At the r2SCAN level, an O atom (bonded to 1 In and 3 Zn; 3.19 Å from the defect) at an O vacancy holding two H (charge +2; as one H on metal and a hydroxyl; the missing O was bonded to 1 In and 3 Zn; nearest metals Zn at 1.9 Å, Zn at 1.9 Å, In at 2.4 Å, Zn at 2.5 Å and Zn at 3.0 Å) in amorphous indium zinc oxide with an atomic In:Zn ratio of 1:3 (remark: such values missed their lab check; a learned potential made the glass) shows a ¹⁷O C_Q of 1.60 MHz and an asymmetry parameter of the nuclear quadrupole interaction of 0.67.